Computed values

LiBiO2 (space group P2/c) by DFT-r2SCAN -> mean energy of the longitudinal polar phonons 59 meV
PtGeS (space group Pca21, no. 29) by DFT-r2SCAN -> mean energy of the longitudinal polar phonons 30 meV, electronic permittivity behind the polarons 15.82, static permittivity behind the polarons 20.8
Be2AlAsSe2 (space group Pmn21) by r²SCAN+rVV10 -> mean energy of the longitudinal polar phonons 59 meV, static permittivity behind the polarons 8.5
ZnCrO4 (space group Cmcm, no. 63) by DFT-r2SCAN -> mean energy of the longitudinal polar phonons 52 meV, electronic permittivity behind the polarons 4.43, static permittivity behind the polarons 10.1
LiGaTeCl2 (space group Pmn21, no. 31) by DFT-r2SCAN -> mean energy of the longitudinal polar phonons 24 meV
Li2HfN2 (space group P-3m1, no. 164) by DFT-r2SCAN -> mean energy of the longitudinal polar phonons 72 meV, electronic permittivity behind the polarons 6.43, static permittivity behind the polarons 32.4
GaTeCl (space group Pnnm, no. 58) by r²SCAN+rVV10 -> mean energy of the longitudinal polar phonons 22 meV, static permittivity behind the polarons 8.8